DFT results

Calculations on Ti₃S₄F in P1 with r2SCAN+rVV10 (remark: the magnetic order is undecided) yield a net magnetic moment μ of 0.05 μB per atom.